First-principles data

Crystal  System  Method  Remark  Oxygen-17 quadrupolar coupling C_Q [MHz]
amorphous In-Ga-Zn oxide (In:Ga:Zn = 1:3:2)  O atom (bonded to 2 In and 1 Ga at 1.83 to 2.15 Å), defect-free, quenched sample 6  r2SCAN with semicore states  such values missed their lab check; a learned potential made the glass  6.53